First-principles data

Within HSE06, PtNiAl₃ (P3m1, #156) is found to have a calculated electronic band gap of 0.00 eV.
Within DD-r2SCANH, CH₃N₃O₂S (P1̄, #2) (uniaxially strained by +1% along [001]) is found to have a calculated electronic band gap of 8.23 eV.